Simulation summary

We ran B3LYP-D4/C-PCM with no outer waters on Mo(OH)2(H2O)4⁺ (aq) (quartet state, octahedral geometry) and found that its bond distance between molybdenum and the hydroxyl oxygen is 2.020 Å, its r_min(Mo–O_water) is 2.185 Å and its max. molybdenum–water bond length r(Mo–Ow) is 2.241 Å.